{"formula": "CrN", "sg": "P63/mmc", "xc": "DFT-HSE06", "computed electronic band gap [eV]": 1.2}
{"formula": "FeCa3Cl8", "sg": "C222", "xc": "r²SCAN+U+rVV10", "computed electronic band gap [eV]": 3.4}
{"formula": "VMgAgO4", "sg": "Pnma", "xc": "GW (G0W0 from r²SCAN)", "computed electronic band gap [eV]": 4.1}
{"formula": "TiVO4", "sg": "Pm", "xc": "DFT-HSE06", "computed electronic band gap [eV]": 2.5}
{"formula": "Pu3Na4SbS8", "sg": "R-3m", "xc": "DFT-HSE06", "computed electronic band gap [eV]": 2.3}
{"formula": "NiIr2Si", "sg": "I4/mcm", "xc": "DFT-r2SCAN", "computed electronic band gap [eV]": 0.0}
{"formula": "SnKRbSe3", "sg": "P-1", "xc": "DFT-HSE06", "computed electronic band gap [eV]": 2.6}
{"formula": "RhFeCa3O6", "sg": "R-3c", "xc": "GW (G0W0 from r²SCAN)", "computed electronic band gap [eV]": 2.7}